First-principles data

| Compound | Space group | System | Method | Remark | Result |
|---|---|---|---|---|---|
| H/Si(111) (initially one H atop each surface Si) with 3.5 × 10¹⁴ cm⁻² of added HF | - | recoil ejection of F from the surface, PKA: F with 1 F–Si bond to the surface, depth from topmost atom: 0.28 Å, direction: outward normal, cell: 1.15 nm², temperature: 0 K | RPBE on r2SCAN geometries | the same calculation in r2SCAN missed its lab check on differences between elements' cohesive energies | rigid dissociation energy for loss of neutral F (no atoms relaxed) 6.43 eV |
| dried amorphous SiO2, with strained, exposed Si and 1.4 free OH per nm² | - | Zr atom (bonded to 3 N and 5 C, and to O of the surface) of intact adsorbed ZrCp(NMe2)3, coverage 0.69 per nm² | r2SCAN+rVV10 | one small patch, and a learned potential made the glass; the surface is metastable, as it has a lower form; partly dissociated, with a bond stretched by over 18%; at best metastable, as a reacted form is lower | shortest Zr–N bond 2.04 Å; maximum bond distance r_max(Zr–N) 2.52 Å; shortest Zr–C bond 2.51 Å; maximum bond distance r_max(Zr–C) 2.58 Å; adsorbate–surface Zr–O bond length 2.07 Å; height above the topmost non-hydrogen atom of the adsorbate-free surface 1.4 Å |
| the intermediate in the aqueous cleavage of the Si-H bond of SiH2(GeH3)-H (a cluster model of SiGe) by HF2⁻ with NH4⁺ | - | 3 further explicit waters, etchant at 1 mol/L, its parts already together, associative path; at this point: adduct | B3LYP-D4/C-PCM | - | interatomic distance r(Si-H) for the bond to the departing group 1.487 Å; interatomic distance between Si and F in the new bond 1.847 Å; ∠(new bond, bond to LG) 89 degrees |
| hydroxylated monoclinic HfO2(-111) slab carrying 2.3 terminal OH groups, 2.3 bridging OH groups and 2.3 H2O molecules per square nanometer of surface | - | C atom (bonded to 2 H, C and S) of intact adsorbed EtSH, 0.76 nm⁻² coverage | r2SCAN on r2SCAN+rVV10 geometries | - | C Bader charge (ground state) -0.09 e; net Bader charge of the core-ionized carbon atom, core-hole charge included -1.08 e; adsorbate Bader electron gain in the core-hole state (overstates charge transfer) 0.15 |
| N2H4* → 2 NH2* reaction on the (211) facet of Rh carrying 1.7 EtCp ligands per nm² | - | surface cell area 1.78 nm² | rev-vdW-DF2 | this method missed its lab check on clean surfaces' barriers; the clean surface's cell may differ in width | TS energy shift, covered minus clean surface, gas-referenced 0.26 eV |
| fluorite CeO2 | - | V_O, N↑ − N↓ equivalent to 1 μB at q = +1 and 2 μB at q = 0 | DD-r2SCAN | - | trap level E_t − E_v (+/0) 3.04 eV; trap depth E_c − E_t (+/0) 0.56 eV |
| gas-phase RuF5 + GeH3 abstraction product complex before separation into RuF4 and GeH3F | - | quintet | PW6B95-D3(BJ)//ωB97X-D3(BJ) | not checked against measurements | relative enthalpy ΔH at 298 K (isolated reactants taken as zero) -343.5 kJ/mol |
| amorphous InGaZnO_x (In/Ga/Zn molar ratio 1/4/1) | - | O atom (bonded to 1 In and 2 Ga; 3.46 Å from the defect) at interstitial H (charge -1; as a hydroxyl; nearest metals Ga at 2.5 Å, Ga at 2.6 Å, In at 2.8 Å, Ga at 2.8 Å and Ga at 3.6 Å) | r²SCAN | not checked against measurements; a learned potential made the glass; metals trap two of the electrons, and in HSE06 such forms are almost never as stable as charge +1; without the cell's charged background, about 0.2 eV higher per unit of positive charge; with the core hole its sign may differ | initial-state contribution to the O 1s binding energy shift from the average over O atoms in the defect-free film -0.12 eV; O 1s binding energy shift in the initial-state approximation, relative to the same atom without the defect 0.03 eV |
| near-interface V_O–H complex for Hf0.5Zr0.5O2/SiO2 on Si(001) | - | 0.1 Angstrom into the amorphous Hf0.5Zr0.5O2 layer from interface 2, the first SiO2–Hf0.5Zr0.5O2 interface | r²SCAN | one site in one model; shallow levels aren't counted; the passivant doesn't stay bonded at the defect; includes a wider rearrangement of the stack; its depth differs with its charge | stable charge state at the Si VBM 3 e; stable charge state at the Si CBM 1 e |
| [Ni(NH3)5(H2O)]³⁺(aq) | - | octahedral, one unpaired electron | B3LYP-D4/C-PCM with 12 explicit outer waters | - | Ni–NH₃ distance (mean) 1.989 Å; ⟨r(Ni–OH2)⟩ 2.206 Å; number of H-bonds donated to outer-shell waters 8; number of H-bonds accepted by the solute from the outer waters 0.00 |
| the reaction Al(C2H5)(EtCp)* → Al(C2H5)* + (EtCp)* on Al-terminated NiAl(100) | - | - | optB88-vdW//rev-vdW-DF2 | this method puts whole depositions too far uphill; an adsorbate's ring lies on the surface, and has nearly left its metal | surface reaction energy ΔE, each adsorbate in its own cell -1.17 eV |
| Si0.5Ge0.5(100) with dimer Si sites terminated by OH and dimer Ge sites by H, in a side-to-side alternating pattern along the row | - | reaction O-H* + Si2Cl6 → O-Si(SiCl3)Cl2* + HCl (first ligand exchange; SiCl3 = trichlorosilyl), 1.22 nm² surface cell | transition-state theory on r2SCAN+rVV10 | this method missed its lab check on barriers; one random arrangement of the alloy | log10 of the reaction rate per free site in s⁻¹ from the gas at 1 Torr and 100 °C -1.5; log10 of the reaction rate per free site in s⁻¹ from the gas at 1 Torr and 200 °C -1.4; log10 of the reaction rate per free site in s⁻¹ from the gas at 1 Torr and 300 °C -1.3; log10 of the reaction rate per free site in s⁻¹ from the gas at 1 Torr and 400 °C -1.2; log10 k_ads→TS (k in s⁻¹) at 100 °C 4.5; log10 k_ads→TS (k in s⁻¹) at 200 °C 6.0 |
| uncovered (110) face of molybdenum | - | C atom (bonded to 3 C and Hf; one of 2 alike) of intact adsorbed Hf(MeCp)2Me(OMe), 0.65 nm⁻² coverage | PBEsol ΔSCF on r2SCAN+rVV10 geometries | not checked against measurements; partly dissociated, with a bond stretched by over 18%; at best metastable, as a reacted form is lower | core-level C 1s binding-energy shift (relative to C bonded to 3 C and Hf in gaseous Hf(MeCp)2Me(OMe), after adding the adsorbate-free surface's work function) -0.28 eV |
| ordered Mg0.25Zn0.75Se | P-43m, No. 215 | C_Mg, ordered alloy, at the chemical-potential limit that minimizes the defect formation energy, μ_C = 0 eV and μ_Mg = -2.91 eV referenced to the elements | r2SCAN with HSE06 band edges | not checked against measurements | E_form at the VBM (q = +2) 2.63 eV; E_form at the VBM (q = +1) 3.54 eV; E_form at the VBM (q = 0) 4.93 eV; E_form at the VBM (q = -1) 6.42 eV; E_form at the VBM (q = -2) 8.77 eV; formation energy with the Fermi level at midgap 4.86 eV |
| ordered Hf0.5Zr0.5O2 | Pc, No. 7 | (H_i–W_Hf) defect complex, polar orthorhombic phase, Hf and Zr in alternate (001) planes, charge 0, C1 symmetry, local vibrational mode: the 2nd highest of 3 | HSE06 at r2SCAN's lattice | - | harmonic frequency ω 1293 cm^-1 |
| unpassivated clean GaAs(110) surface | - | reaction AsH3(g) → AsH2* + H* (dissociative adsorption; AsH2 goes to the In atom and H to the As atom) at two bonded surface atoms (bare In and bare As), 1.35 nm² surface cell | ωB97M-V//r2SCAN+rVV10 | not checked against measurements | precursor-state adsorption energy before reaction (negative = bound) -0.67 eV; reaction energy relative to the separated reactants -0.72 eV |
| amorphous InGaZnO_x (In/Ga/Zn molar ratio 5/1/3) | - | H on metal at an O vacancy holding one H (charge -1; with two electrons trapped on metals) | HSE06 on r2SCAN geometries | such values missed their lab check, which had only other elements; a learned potential made the glass; most sites may ionize in a larger cell; most sites are probably less stable than at charge +1 | ²H nuclear quadrupole coupling constant C_Q (mean absolute value, 18 sites) 0.058 MHz; ²H C_Q magnitude (min. of 18 sites) 0.036 MHz; maximum magnitude of the ²H quadrupolar coupling constant C_Q over 18 sites 0.089 MHz; site-to-site variation in the absolute ²H quadrupole coupling constant C_Q (1σ, 18 sites) 0.016 MHz; mean magnitude of the nuclear quadrupole coupling constant C_Q of ²H over the 7 sites bonded to 1 In and 1 Zn 0.048 MHz; size of the quadrupole coupling C_Q of ²H, mean over the 4 sites where it's bonded to 2 Zn 0.070 MHz |
| the reaction SiH3N(CH3)2* → N(CH3)2* + SiH3* on Si-terminated CoSi2(111) precovered with 3.6 CO per nm² | - | 1.12 nm² cell | RPBE//rev-vdW-DF2 | a lower path may have been missed; any barrier to entering the layer is left out | saddle-point energy with respect to the gaseous reactant 1.08 eV |
| uncovered (0001) face of cobalt | - | surface Co atom (bonded to 9 Co, and to Al of the adsorbate; level with the adsorbate-free surface's top heavy atom; one of 3 alike) beside reacted AlMeCl2 (split into CH3Al (on Co) and 2 × Cl (on Co)), 1.19 nm⁻² coverage | r2SCAN on r2SCAN+rVV10 geometries | other products may be lower | Co Bader charge (ground state) -0.39 e; net Bader charge of the core-ionized cobalt atom, core-hole charge included -0.39 e; ground-state local spin moment of Co 1.68 Bohr magnetons; local spin moment m_s(Co) with the core hole present 0.39 Bohr magnetons |
| amorphous InGaZnO_x (In/Ga/Zn molar ratio 2/1/2) | - | O atom (bonded to 1 In and 3 Zn; 2.53 Å from the defect) at interstitial H (charge -1; as a hydroxyl; nearest metals Zn at 2.4 Å, In at 2.5 Å, Zn at 2.7 Å, In at 2.9 Å and In at 3.0 Å) | LAK on r2SCAN geometries | such values missed their lab check; a learned potential made the glass; it may ionize in a larger cell; metals trap two of the electrons, and in HSE06 such forms are almost never as stable as charge +1 | ¹⁷O quadrupole coupling constant (C_Q) -3.01 MHz |
| SiMe2(NMe2)2 adsorbed on chlorinated rutile TiO2(110), with 2.6 terminal Cl and 2.6 bridging Cl per nm² | - | associative (non-dissociative) adsorption at 0.87 nm⁻² | r2SCAN+rVV10 | not checked against measurements; the gap nearly closes, so it's sensitive to the cell and method; depends on the slab's thickness | E_ads (negative for stable adsorption) -0.99 eV |
| a Ge dangling bond (backed by two Ge and one O) with added SH near the interface of Al2O3 on Ge(001) | - | 0.8 Å into the Ge from interface 1, the upper (001) face of Ge against Al2O3 | r²SCAN | one site in one model; the site was built around H, so may be tight; a lower structure may be missing; not checked against measurements | E_bind (>0 = bound) relative to free SH•, charge 0 before and after 2.56 eV; binding energy of SH (positive for bound) referenced to the free SH radical, E_F at the valence-band maximum of Ge 2.47 eV; ΔE_b (positive if bound) vs. free •SH, E_F = (E_VBM + E_CBM)/2 of Ge 2.34 eV; binding energy (positive if bound) relative to a free SH radical, Fermi level at the CBM of Ge 2.20 eV |
| cubic Y2O3 | Ia-3 | Ca on Y's site next to Si on Y's site, charge +1, C1 symmetry, local vibrational mode: the 2nd highest of 4, mainly a stretch of O-Si | r²SCAN | - | mode kinetic energy fraction on O at 1.68 Å from the defect's Si 0.42; KE(defect Si)/KE(mode) 0.39; mode kinetic energy fraction on O at 1.67 Å from the defect's Si 0.07; mode kinetic energy fraction on O at 1.69 Å from the defect's Si 0.06; vibration angle of the defect's Si atom from a ⟨110⟩ direction 21 degrees |
| interstitial oxygen (O) at the coincident interface between N-terminated wurtzite AlN(000-1) and NiAl(110) | - | area per solute 0.93 nm², supercell with 8:11 surface cells, rotation angle 12.4°, in-plane strains in AlN of 3.7% and -2.7% | r²SCAN | not checked against measurements; an idealized interface, with no sites tried inside the AlN | ΔE_seg for the preferred segregation site, vs an interstitial site in bulk NiAl (<0 = bound) -3.00 eV |
| InGaZnO4 in the amorphous state | - | O atom (bonded to 2 In and 1 Ga; 3.99 Å from the defect) at interstitial H (charge +1; as a hydroxyl; nearest metals Ga at 2.5 Å, Ga at 2.5 Å, In at 2.8 Å, In at 2.8 Å and Ga at 3.2 Å) | HSE06 on r2SCAN geometries | such values missed their lab check; a learned potential made the glass; includes a lasting rearrangement of the glass | ¹⁷O quadrupole coupling constant (C_Q) 5.54 MHz |
| sphalerite (ZnS) | - | (V_Zn–Ag_Zn) defect complex, ground-state structure at each charge state q | r²SCAN | the pair may not be bound; not checked against measurements | relaxation volume for q = -3, E_F at the VBM -0.5 Å3; relaxation volume at charge -3, Fermi level at the bottom of the conduction band -28.6 Å3; minimum dE_f/dε over defect orientations for biaxial tensile strain in the (001) plane, q = -3, E_F at the VBM -1 meV/%; largest (most positive) strain derivative of the formation energy among defect orientations, (001) biaxial tension, charge state -3, Fermi level at the valence band maximum 9 meV/%; lowest slope of formation energy vs. tensile strain among defect orientations, uniaxial stress along [110], charge -3, Fermi level at the valence band maximum -4 meV/%; maximum strain derivative of the defect formation energy over orientations, uniaxial tension along [110], charge state -3, Fermi level at the VBM 5 meV/% |
| initially bare Cu(111), then modified (added I: 1.5 per nm²) | - | recoil ejection of CuI from the surface, kick along the outward normal to the group CuI as a whole with ligands that it shared with its neighbours, which has 9 Cu-Cu and 2 I-Cu bonds to the surface and whose Cu lies 2.22 Å below the highest atom, 0.66 nm² cell at 0 K | RPBE on r2SCAN geometries | the same calculation in r2SCAN missed its lab check on differences between elements' cohesive energies | single-point removal energy of neutral CuI with no geometry optimization 3.27 eV |
| VN | P-6m2, No. 187 | Cl at a vacancy trap on the V sublattice, Cl adjacent to 6 N and 3 V | RPBE on rescaled r2SCAN geometries | not checked against measurements; the lowest interstitial has a host atom off its site, which may take a high barrier to reach; in the undisturbed crystal it would dissolve less, bind to vacancies much more strongly and perhaps move faster; the small cell strains the interstitial, raising its energy | binding energy of interstitial chlorine to the vacancy excluding ZPE (positive for attraction) 3.29 eV; Cl–vacancy binding energy (relative to interstitial Cl, positive for attraction, with r2SCAN ZPE correction) 3.33 eV |
| the reaction Si2H6* → 2 SiH3* on Co/Si-terminated CoSi(100) precovered with 0.6 iPr-dad per nm² | - | 1.56 nm² cell, iPr-dad: 1,4-diisopropyl-1,4-diazabutadiene | r2SCAN+rVV10//rev-vdW-DF2 | the same calculation in rev-vdW-DF2 missed its lab check on clean surfaces' barriers; the energy of spin polarization is rev-vdW-DF2's; the slab's lower magnetic state isn't used | reverse activation energy relative to the separately adsorbed products 1.52 eV |
| chlorine abstraction by Al(CH3)2* from ZrCpCl3*, yielding ZrCpCl2* + Al(CH3)2Cl*, on the Al termination of D0_23-ZrAl3(110) | - | - | optB88-vdW//rev-vdW-DF2 | the same calculation in rev-vdW-DF2 missed its lab check; the barrier may be too low, as DFT didn't follow the whole path | reaction barrier referenced to the separately adsorbed reactants 0.12 eV |
| an O vacancy near the interface of HfO2 on Ge(001) | - | 1.2 Å into the amorphous HfO2 from interface 1, the upper (001) face of Ge against HfO2, at a site bonded to 1 Ge + 1 Hf | HSE06 | one site in one model | net spin magnetic moment in charge state 0 0.00 Bohr magnetons; shortest interatomic distance across the vacant site, Ge-Hf, for charge state q = 0 3.47 Å |
| amorphous InGaZnO_x (In/Ga/Zn molar ratio 3/2/1) | - | Ga atom (neighbours O at 1.83, 1.91, 1.94 and 2.23 Å; H at 1.63 Å; nearest metal In at 2.84 Å; 1.63 Å from the defect) at an O vacancy holding one H (charge -1; as H on metal; the missing O was bonded to 2 In, 1 Ga and 1 Zn; nearest metals Ga at 1.9 Å, Zn at 2.1 Å, In at 2.2 Å, In at 2.4 Å and In at 3.6 Å) | r²SCAN | such values missed their lab check; a learned potential made the glass; it may ionize in a larger cell; metals trap two of the electrons, and in HSE06 such forms are almost never as stable as charge +1 | ⁷¹Ga NMR quadrupolar coupling parameter C_Q -24.1 MHz; η (EFG) 0.63 |